Simulation summary

Compound  Symmetry  Case  Method  Result
Nb3Ru4Cu  I4/mmm  -  LDA  density of electronic states g(E) within roughly 0.2 eV on either side of the Fermi level 0.372 states/eV per atom
B2NAs  Pmn21  on the lattice of B2NP  r2SCAN  density of electronic states g(E) within roughly 0.2 eV on either side of the Fermi level 0.033 states/eV per atom
TiMo3CN3  Pm-3m  on the lattice of TiNb3CN3  HSE06  density of electronic states g(E) within roughly 0.2 eV on either side of the Fermi level 0.508 states/eV per atom
YCuZnAl2  I4mm  -  HSE06  density of electronic states g(E) within roughly 0.2 eV on either side of the Fermi level 0.322 states/eV per atom; G_Hill 51.56 GPa; VRH-averaged elastic modulus E 129.6 GPa; second-order elastic constant C11 165.8 GPa; second-order elastic constant C12 29.04 GPa; second-order elastic constant C13 69.81 GPa
WPd3  I4/mmm  +2% uniaxial strain along [110]  TM  density of electronic states g(E) within roughly 0.2 eV on either side of the Fermi level 0.682 states/eV per atom; mean Fermi velocity ⟨vF⟩ 3.784 10⁵ m/s; strain energy 5.127 meV atom⁻¹; uniaxial stress (tension positive) 5.407 GPa
ZnYAl4  Immm  -  HSEsol+SOC  density of electronic states g(E) within roughly 0.2 eV on either side of the Fermi level 0.272 states/eV per atom
Zr4RhCu  Cmmm  -  PBEsol  density of electronic states g(E) within roughly 0.2 eV on either side of the Fermi level 0.554 states/eV per atom
BaCdGa2Al  I-4m2  -  r2SCAN  density of electronic states g(E) within roughly 0.2 eV on either side of the Fermi level 0.299 states/eV per atom
AlCoRhNi  Pmmm  -  LDA  density of electronic states g(E) within roughly 0.2 eV on either side of the Fermi level 1.414 states/eV per atom; mean Fermi velocity ⟨vF⟩ 2.244 10⁵ m/s; DOS spin polarization near EF -22.04 %; largest local magnetic moment (spin contribution) 1.032 μ_B
PbMgBiH  P4/nmm  lattice parameters set to BaMgBiH values  r2SCAN  density of electronic states g(E) within roughly 0.2 eV on either side of the Fermi level 0.096 states/eV per atom
SrMg2CuGa  I4mm  on the lattice of SrMg2AuGa  PBEsol  density of electronic states g(E) within roughly 0.2 eV on either side of the Fermi level 0.654 states/eV per atom; unscreened plasma energy averaged over polarisation directions 5.723 eV; Drude plasma frequency for light polarized in the basal plane 5.591 eV; c-axis Drude plasma frequency 5.979 eV; direction-averaged ρλ 10.85 10⁻¹⁶ Ω m²; ρ0λ within the basal plane 10.54 10⁻¹⁶ Ω m²
BaV2P2  I4/mmm  -  LDA  density of electronic states g(E) within roughly 0.2 eV on either side of the Fermi level 0.629 states/eV per atom